compound; case; method; quadrupolar coupling constant CQ of ¹¹⁵In [MHz]; Voronoi spin population of the atom [electrons]
bixbyite In₂O₃; Tc substitutional on In (TcIn), charge +2, spin 1, on the In site with 6 O at a mean 2.19 Å, about C2 symmetry, nucleus: In with 6 O at 2.15 to 2.34 Å, 3.4 Å from the atom with the most spin, mean of 2 alike; DD-PBE0 on HSE06 geometries; 199; 0.007